Simulation summary

| Compound | Symmetry | System | Method | Remark | Result |
|---|---|---|---|---|---|
| A-lanthanum oxide | - | point defect N_O, charge state 0, S = 1/2, on the O site with 6 La neighbors at an average of 2.73 Å, approximately D3d symmetry | HSE06 | - | total spin population on the La atoms 0.04 electrons; total spin population on the N atoms 0.90 electrons; total spin population on the O atoms 0.06 electrons |
| monoclinic ZrO2 | P21/c | La on Zr's site, charge 0, spin 1/2, about C1 symmetry | PBEsol on HSE06 geometries | a lower, rearranged state exists | total spin population on the La atoms 0.03 electrons; total spin population on the O atoms 0.99 electrons; total spin population on the Zr atoms -0.02 electrons |